DFT results

AgGaMg$_2$S$_4$ (I-42m), on the lattice of AgCd2GaS4
functional: mBJ
computed direct band gap: 3.195 eV

WPt2 (Immm), at 12 GPa
functional: HISS
computed band gap: 0.00 eV

Sn4CdS3Se2 (I4mm)
functional: SevenNet-0 (machine-learned potential)
wavenumber of the lowest-lying optical phonon at the Brillouin zone centre (negative if imaginary): -100.6 cm^-1

CaPdGa2Ge (I4mm)
functional: HSE
V/N: 19.2 Å^3/atom